Simulation summary

| crystal | symmetry | functional | longitudinal sound velocity v$_l$ (polycrystalline) [km s⁻¹] | polycrystalline shear wave velocity [km s⁻¹] | Θ$_D$ (elastic) [K] |
|---|---|---|---|---|---|
| AcLaTl2TeSe3 | Pm | GGA-PBEsol | 2.904 | 1.603 | 165.4 |